Calculated properties

NaSrTlSn (F-43m) by r2SCAN meta-GGA => nearest neighbours (Na–Sn) 3.40 Å, nearest neighbours (Na–Tl) 3.40 Å, nearest neighbours (Sr–Tl) 3.40 Å
Ti$_{10}$O$_{13}$ (C2/m) by r²SCAN+U => nearest neighbours (Ti–O) 2.02 Å
AuCl6F2 (P-1) by r²SCAN+rVV10 => nearest neighbours (Au–F) 1.94 Å, nearest neighbours (Cl–Cl) 1.98 Å, nearest neighbours (Au–Cl) 2.27 Å
NaCmMo$_{2}$O$_{8}$ (I$\bar{4}$) by r2SCAN meta-GGA => nearest neighbours (Mo–O) 1.78 Å, nearest neighbours (Cm–O) 2.43 Å, nearest neighbours (Na–O) 2.49 Å
Pu$_{5}$Pb$_{3}$ (I4/mcm) by r2SCAN meta-GGA => nearest neighbours (Pb–Pb) 3.02 Å, nearest neighbours (Pu–Pu) 3.02 Å, nearest neighbours (Pu–Pb) 3.23 Å
C$_{14}$H$_{13}$F$_{2}$N$_{3}$O$_{2}$S (P$\bar{1}$) by r²SCAN+rVV10 => nearest neighbours (H–N) 1.01 Å, nearest neighbours (C–H) 1.08 Å, nearest neighbours (C–N) 1.31 Å, nearest neighbours (C–F) 1.34 Å, nearest neighbours (C–C) 1.36 Å, nearest neighbours (O–S) 1.44 Å
C$_{3}$H$_{5}$N$_{3}$O$_{8}$ (Cmc2$_{1}$) by r²SCAN+rVV10 => nearest neighbours (C–H) 1.09 Å, nearest neighbours (O–N) 1.20 Å
Mo4Zn5 (I4/mmm) by r2SCAN meta-GGA => nearest neighbours (Zn–Zn) 2.63 Å, nearest neighbours (Mo–Zn) 2.67 Å
La$_{6}$AgAu (I4/mmm) by r2SCAN meta-GGA => nearest neighbours (La–Ag) 3.28 Å, nearest neighbours (La–Au) 3.28 Å, nearest neighbours (La–La) 3.71 Å
NaAgTcCl$_{6}$ (P$\bar{3}$1c) by r2SCAN meta-GGA => nearest neighbours (Tc–Cl) 2.37 Å, nearest neighbours (Na–Cl) 2.73 Å, nearest neighbours (Ag–Cl) 2.76 Å
AgAu$_{2}$Sn$_{3}$ (Pnma) by r2SCAN meta-GGA => nearest neighbours (Au–Sn) 2.77 Å, nearest neighbours (Ag–Sn) 2.87 Å
La$_{2}$Au$_{4}$Al$_{3}$Ge (P$\bar{4}$m2) by r2SCAN meta-GGA => nearest neighbours (Au–Al) 2.53 Å, nearest neighbours (Au–Ge) 2.62 Å, nearest neighbours (La–Au) 3.39 Å